DFT results

Compound  Space group  Method  Result
Pt5InAs  P4/mmm  r²SCAN  Pt-5d N(EF) per eV per Pt atom 0.12; In-5s N(EF) per eV per In atom 0.036; In-5p N(EF) per eV per In atom 0.10; As-4s N(EF) per eV per As atom 0.024; As-4p N(EF) per eV per As atom 0.089
YScPt4Ga2  P-6m2  r²SCAN  shear modulus μ 47.8 GPa; E 130 GPa; Poisson coefficient 0.36; ρ_calc 12.2 g cm⁻³; bulk modulus of elasticity 150 GPa; universal elastic anisotropy index 0.13